DFT results

PET-MAD, on structures that it relaxed and DFT didn't predicts that the (110) surface of MgNi2Sn (space group Fm-3m) (remark: on (110), C next to Mg and Ni, O to Mg, Ni and Sn) has a MLIP activation barrier E$_a$ for CO dissociation from the gas phase at MLIP-optimized geometries of 0.61 eV, an activation energy for CO* dissociation (ML potential energies and geometries) of 2.30 eV, a transition-state energy for CO dissociation (MLIP energies and geometries) of 0.61 eV and a MLIP energy of adjacent coadsorbed CO fragments (MLIP-relaxed structures) of 0.13 eV.